The band of the rock of CH3 bonded to Si (the highest in wavenumber of 3 such; 3 modes per cell) at the reacting site after the step O-H* + SiMe3(NMe2) → O-SiMe3* + HNMe2 on α-quartz SiO2(10-10) covered with vicinal silanols at a density of 7.6 nm⁻² (A_cell = 1.3 nm²) was studied in HSE06-D3(BJ) (remark: such values missed their lab check in r2SCAN+rVV10; the product may have lower forms), where its harmonic wavenumber (intensity-weighted mean) equals 871 cm-1. Within rev-vdW-DF2, the band of the antisymmetric N-C stretch of CH3 bonded to N (mixed with the rock of CH3 bonded to N; the lower in wavenumber of 2 such; one mode per cell) at the reacting site after the step Hf(NMe2)4 → Hf(NMe2)3* + NMe2* on Ru(0001) with hcp-site O at one-quarter-monolayer coverage in a (2×2) arrangement (A_cell = 1.0 nm²) (remark: such values missed their lab check in r2SCAN+rVV10; the product may have lower forms) is found to have a harmonic wavenumber of 1003 cm-1.